{"compound": "ZrS3", "space_group": "Cmcm", "method": "r2SCAN + SOC", "remark": "The undoped crystal's own electrons and holes change the coefficient by 10 μV/K or more up to 10¹⁸ per cm³ at 900 K, and the second set's often at heavier doping and lower temperature too. Those values hang on the gap, and on giving electrons and holes the same relaxation time. r2SCAN usually makes a gap too narrow. HSE06 gives these bands a gap of 1.82 eV", "intrinsic conductivity normalised by the relaxation time τ at 900 K [×10¹⁸ per Ω m s]": 0.0037}